First-principles data

Calculations on the decomposition of *Ir(CH2CHCH2)(CO)3 to *Ir(CH2CHCH2)(CO)2 and *CO on NH-modified Ir(111) (NH coverage 5.6 nm⁻²) (in-plane cell area 1.61 nm²) with optB88-vdW//rev-vdW-DF2 (remark: the same calculation in rev-vdW-DF2 missed its lab check on clean surfaces' barriers; a bond is so stretched that an adsorbate may be little more than its pieces; a ligand is bound by another atom than usual; the layer rearranges into a higher form than its reference, and a lower one may exist; an adsorbed state may be short-lived; the layer has a lower arrangement that the search missed; the search may have missed a lower arrangement of the layer) yield an activation energy (Ea) relative to the adsorbed reactant state of 0.03 eV.
With r2SCAN+rVV10//rev-vdW-DF2, we obtain for the reaction RuCp2* → Ru(cyclo[CCHCHCHCH])(Cp)* + H* on Ru(10-15) precovered with 8.9 O per nm² (in-plane cell area 1.69 nm²) (remark: the same calculation in rev-vdW-DF2 missed its lab check on clean surfaces' barriers; the layer rearranges into a higher form than its reference, and a lower one may exist; an adsorbate's ring lies on the surface, and has nearly left its metal; the layer has a lower arrangement that the search missed; the search may have missed a lower arrangement of the layer) an activation energy (Ea) relative to the adsorbed reactant state of 0.89 eV.
With RPBE//rev-vdW-DF2, we obtain for the reaction Rh(EtCp)* → Rh* + (EtCp)* on Rh(100) (remark: DFT didn't follow the whole path) an activation energy (Ea) relative to the adsorbed reactant state of 1.72 eV.
Calculations on SiH(CH3)3(a) → SiH(CH3)2(a) + CH3(a) on oxygen-precovered molybdenum (110) at 10.7 O nm⁻² (in-plane cell area 1.12 nm²) with optB88-vdW//rev-vdW-DF2 (remark: the same calculation in rev-vdW-DF2 missed its lab check on clean surfaces' barriers; the layer has a lower arrangement that the search missed; a lower path, on which other bonds change too, may exist; further bonds break past the saddle) yield an activation energy (Ea) relative to the adsorbed reactant state of 1.95 eV and a transition-state energy relative to the gas-phase reactant of 0.65 eV.